* hexagonal molybdenum phosphide in P-6m2, hexagonal, nitrogen trapped by the molybdenum vacancy: PBEsol on rescaled r2SCAN geometries (remark: not checked against measurements) log10 of the vacancy concentration per host atom required to trap 50% of the N at 100 °C -17.8, log10 of the vacancy concentration per host atom required to trap 50% of the N at 400 °C -10.1, log10 of the vacancy concentration per host atom required to trap 50% of the N at 800 °C -6.6